{"compound": "SrCu2In", "space_group": "R-3m", "method": "r2SCAN meta-GGA", "remark": "metallic, and in good metals electrons carry most of the heat", "Pugh's ratio B/G": 2.20, "vl [km s⁻¹]": 3.77, "speed of sound (transverse waves) [km s⁻¹]": 2.01, "average sound velocity [km s⁻¹]": 2.24, "Debye characteristic temperature [K]": 234, "κL,min [W/mK]": 0.53}
{"compound": "BaRuIrO6", "space_group": "P312", "method": "r2SCAN meta-GGA", "Pugh's ratio B/G": 2.75, "vl [km s⁻¹]": 4.74, "speed of sound (transverse waves) [km s⁻¹]": 2.35, "average sound velocity [km s⁻¹]": 2.64, "Debye characteristic temperature [K]": 318, "κL,min [W/mK]": 0.86}
{"compound": "Mo2O12P3", "space_group": "No. 2", "method": "r²SCAN+U", "Pugh's ratio B/G": 1.52, "vl [km s⁻¹]": 5.67, "speed of sound (transverse waves) [km s⁻¹]": 3.36, "average sound velocity [km s⁻¹]": 3.72, "Debye characteristic temperature [K]": 461, "κL,min [W/mK]": 1.2}
{"compound": "Pd6Sc5Y", "space_group": "No. 65", "method": "r2SCAN meta-GGA", "remark": "metallic, and in good metals electrons carry most of the heat", "Pugh's ratio B/G": 3.21, "vl [km s⁻¹]": 4.78, "speed of sound (transverse waves) [km s⁻¹]": 2.24, "average sound velocity [km s⁻¹]": 2.53, "Debye characteristic temperature [K]": 284, "κL,min [W/mK]": 0.74}